[HSE] Mg2V2O7 in C2/m: electronic permittivity = 3.81, refractive index = 1.95, birefringence = 0.187, reflectance below the gap = 0.104, electronic polarisability = 15.3 Å³ per formula unit
[HSE] Sr2HfSnO6 in P21/c: electronic permittivity = 3.77, refractive index = 1.94, birefringence = 0.008, reflectance below the gap = 0.103, electronic polarisability = 15.4 Å³ per formula unit
[HSE] Ca4EuO(BO3)3 in Cm: electronic permittivity = 2.95, refractive index = 1.72, birefringence = 0.027, reflectance below the gap = 0.070, electronic polarisability = 21.2 Å³ per formula unit
[r2SCAN+U and PBEsol+U] Ba2CoO4 in Pnma: electronic permittivity = 5.15, ionic permittivity = 14.2, refractive index = 2.27, birefringence = 0.153, reflectance below the gap = 0.151, electronic polarisability = 16.3 Å³ per formula unit
[HSE] Sr2BiInS5 in Cmc21: electronic permittivity = 6.34, refractive index = 2.52, birefringence = 0.195, reflectance below the gap = 0.186, electronic polarisability = 34.3 Å³ per formula unit
[HSE] Rb2NbF6 in P-3m1: electronic permittivity = 2.18, refractive index = 1.48, birefringence = 0.016, reflectance below the gap = 0.037, electronic polarisability = 10.2 Å³ per formula unit
[r2SCAN and HSE06] AgMn(SeO4)2 in C2/m (remark: has imaginary modes): electronic permittivity = 3.59, refractive index = 1.89, birefringence = 0.093, reflectance below the gap = 0.095, electronic polarisability = 17.8 Å³ per formula unit, highest polar longitudinal frequency = 949 cm-1
[HSE] Nd3MnGaS7 in P63: electronic permittivity = 6.46, refractive index = 2.54, birefringence = 0.032, reflectance below the gap = 0.190, electronic polarisability = 41.2 Å³ per formula unit
[r²SCAN] Ba2Mg2CuP3 in P63/mmc: electronic permittivity = 8.69, ionic permittivity = 7.85, refractive index = 2.95, birefringence = 0.218, reflectance below the gap = 0.244, electronic polarisability = 33.6 Å³ per formula unit
[HSE] TmCuB5O10 in Ibam: electronic permittivity = 2.97, refractive index = 1.72, birefringence = 0.133, reflectance below the gap = 0.071, electronic polarisability = 15.6 Å³ per formula unit
[r²SCAN] RhAsO4 in I41md: electronic permittivity = 7.46, ionic permittivity = 17.4, refractive index = 2.73, birefringence = 0.317, reflectance below the gap = 0.215, electronic polarisability = 9.77 Å³ per formula unit
[HSE] MnGa2Se4 in I-4: electronic permittivity = 6.13, refractive index = 2.48, birefringence = 0.032, reflectance below the gap = 0.180, electronic polarisability = 26.6 Å³ per formula unit
[HSE] BiCdSe2I in C2/m: electronic permittivity = 9.09, refractive index = 3.01, birefringence = 0.478, reflectance below the gap = 0.252, electronic polarisability = 25.4 Å³ per formula unit
[HSE] Sr2Co(OH)6 in P21/c: electronic permittivity = 2.89, refractive index = 1.70, birefringence = 0.007, reflectance below the gap = 0.067, electronic polarisability = 13.2 Å³ per formula unit
[r2SCAN and HSE06] La3NiGaS7 in P63: electronic permittivity = 6.29, ionic permittivity = 10.0, refractive index = 2.51, birefringence = 0.032, reflectance below the gap = 0.185, electronic polarisability = 41.6 Å³ per formula unit
[HSE] Hf(H2PO4)(PO4)·2H2O in P21: electronic permittivity = 2.38, refractive index = 1.54, birefringence = 0.045, reflectance below the gap = 0.046, electronic polarisability = 15.9 Å³ per formula unit
[HSE] Cd4Te3S in Pmn21: electronic permittivity = 6.52, refractive index = 2.55, birefringence = 0.027, reflectance below the gap = 0.191, electronic polarisability = 39.5 Å³ per formula unit
[r2SCAN and r2SCAN+rVV10] PbTe2 in Pnnm: electronic permittivity = 15.7, refractive index = 3.96, birefringence = 1.183, reflectance below the gap = 0.356, electronic polarisability = 22.8 Å³ per formula unit, highest polar longitudinal frequency = 106 cm-1
[HSE] Cr2VS4 in Cm: electronic permittivity = 11.1, refractive index = 3.33, birefringence = 0.319, reflectance below the gap = 0.290, electronic polarisability = 21.3 Å³ per formula unit
[r²SCAN] In3GaO6 in Cmc21: electronic permittivity = 4.44, ionic permittivity = 9.73, refractive index = 2.11, birefringence = 0.040, reflectance below the gap = 0.127, electronic polarisability = 15.4 Å³ per formula unit
[r²SCAN] Na2CaP4O12 in P4/nbm: electronic permittivity = 2.50, ionic permittivity = 4.42, refractive index = 1.58, birefringence = 0.045, reflectance below the gap = 0.051, electronic polarisability = 18.3 Å³ per formula unit
[HSE] MnBO3 in C2/c: electronic permittivity = 4.40, refractive index = 2.10, birefringence = 0.339, reflectance below the gap = 0.126, electronic polarisability = 5.81 Å³ per formula unit
[r2SCAN and r2SCAN+rVV10] AgHg2AlTe4 in I-42m: electronic permittivity = 10.5, ionic permittivity = 6.67, refractive index = 3.24, birefringence = 0.001, reflectance below the gap = 0.279, electronic polarisability = 47.1 Å³ per formula unit
[r²SCAN] LaBiO2Se in P21/m: electronic permittivity = 6.51, ionic permittivity = 22.3, refractive index = 2.55, birefringence = 0.073, reflectance below the gap = 0.191, electronic polarisability = 16.4 Å³ per formula unit